formula, space group, system, method, substitution energy [eV]
monoclinic yttrium scandium indium nitride (YSc4In3N8), Pm, "C_N (site 5 of 8), 1 in 16", r²SCAN+D3(BJ)-ATM, 3.7